According to HSE06, Ge on Ga's site next to a vacancy of Ga in wurtzite GaN in P63mc (charge +1, spin 3/2, about C1 symmetry, nucleus: Ga with 4 N at 1.93 to 1.94 Å, 1.93 Å from the atom with the most spin) (remark: the ground state is unsure; the isotropic part lacks core polarization) has a ⁶⁹Ga A-tensor eigenvalue of least magnitude of -34.7 MHz, a gallium-69 hyperfine parameter along the principal axis of second-strongest coupling of -34.9 MHz and a gallium-69 hyperfine parameter along the principal axis of strongest coupling of -36.0 MHz.